Simulation summary

## δ′-Al3Li, +2.25% shear, axes [001] and [110]
r2SCAN+D3(BJ)-ATM results
frequency of the lowest Γ-point optical mode (negative values denote imaginary frequencies): 228.4 cm⁻¹